* CsRbRu2O8 [C2/m]: r²SCAN splitting between the top valence band and the next same-spin band 0.00 eV
* K2VW3O12 [C2/m, No. 12]: r2SCAN+U splitting between the top valence band and the next same-spin band 1.60 eV
* NaCoNbSe3 [P21/m]: r²SCAN splitting between the top valence band and the next same-spin band 0.15 eV
* Gd2(CN2)NBr [Cmmm, No. 65]: r²SCAN splitting between the top valence band and the next same-spin band 0.41 eV
* TlCoVCl6 [C2]: r2SCAN+U+rVV10 splitting between the top valence band and the next same-spin band 0.07 eV
* RbNaReBr6 [P-31c, No. 163]: r2SCAN+rVV10 splitting between the top valence band and the next same-spin band 0.00 eV
* Cs4Mn3F10 [I4/mmm, No. 139]: r2SCAN+U splitting between the top valence band and the next same-spin band 0.00 eV
* BaCuO2(O2) [P-1, No. 2]: r²SCAN splitting between the top valence band and the next same-spin band 0.12 eV
* CsUNb2O8 [P-3m1, No. 164]: r2SCAN+U splitting between the top valence band and the next same-spin band 1.11 eV, E_VBM − E_VBM(opposite spin) 1.13 eV
* Li4ScUO6 [C2, No. 5]: r2SCAN+U splitting between the top valence band and the next same-spin band 1.42 eV, E_VBM − E_VBM(opposite spin) 1.38 eV
* Sr2MnTiO6 [P4/mmm, No. 123]: r2SCAN+U splitting between the top valence band and the next same-spin band 0.00 eV
* Y2MnCrO6 [P21/c, No. 14]: r2SCAN+U splitting between the top valence band and the next same-spin band 0.00 eV
* Ni2SiO4 [Pnma]: r2SCAN+U splitting between the top valence band and the next same-spin band 0.00 eV
* BaMnSnS4 [Fdd2, No. 43]: r2SCAN+rVV10 splitting between the top valence band and the next same-spin band 0.00 eV
* K3Sr(PO4)2 [C2/m, No. 12]: r²SCAN splitting between the top valence band and the next same-spin band 0.00 eV
* Li2MgNpS4 [P2/m, No. 10]: r²SCAN splitting between the top valence band and the next same-spin band 0.13 eV
* KEu(SO4)F [P-1]: r²SCAN splitting between the top valence band and the next same-spin band 0.00 eV
* K3NpBr6 [P21/c, No. 14]: r2SCAN+rVV10 splitting between the top valence band and the next same-spin band 0.00 eV, E_VBM − E_VBM(opposite spin) 2.21 eV
* Sr3Ce(CO3)3(PO4) [R3m, No. 160]: r2SCAN+U splitting between the top valence band and the next same-spin band 2.04 eV, E_VBM − E_VBM(opposite spin) 2.05 eV
* C5H5ClCuN2O3 [C2/c, No. 15]: r2SCAN+rVV10 splitting between the top valence band and the next same-spin band 0.00 eV
* Li3Sc2NpSe6 [C2/m, No. 12]: r²SCAN splitting between the top valence band and the next same-spin band 0.03 eV
* La2Cu2O5 [C2/c]: r²SCAN splitting between the top valence band and the next same-spin band 0.00 eV
* MgNiSi2O6 [C2/c, No. 15]: r2SCAN+U splitting between the top valence band and the next same-spin band 0.00 eV
* Rb3Tm2PuS6 [C2/m, No. 12]: r2SCAN+rVV10 splitting between the top valence band and the next same-spin band 0.00 eV, E_VBM − E_VBM(opposite spin) 1.42 eV